boron phosphide (space group I-4m2, #119), Si_B defect, under +1.5% of biaxial strain in the (001) plane, 1 in 16 by GGA-PBE → ΔE_sub 2.10 eV
ordered WS0.5Se1.5 (space group P2/m, #10), sheet, 1 layer by HSE06@PBE → calculated direct band gap 2.192 eV
lithium arsenide(111) slab (space group Pm-3m, #221), 9.1 Å film by GGA-PBEsol → vacuum work function 3.78 eV
intermetallic TiNbRu4Al2 (space group R-3m, #166) by GGA-PBE → ΔH_f -0.70 eV atom⁻¹